Computed values

[r²SCAN on HSE06 geometries] 4H-CSi, Cl–Ga complex (Cl(C)–Ga(Si)), 4H polytype, charge +1, spin 1/2, on the hexagonal site of C and the hexagonal site of Si, about Cs symmetry, nucleus: C with 4 Si at 1.83 to 1.91 Å, 1.83 Å from the atom with the most spin (remark: in a test radical the isotropic part was over 25% off the all-electron value): isotropic ¹³C hyperfine coupling a = 30.6 MHz, axial ¹³C hyperfine coupling b (A∥ = a + 2b) = 1.66 MHz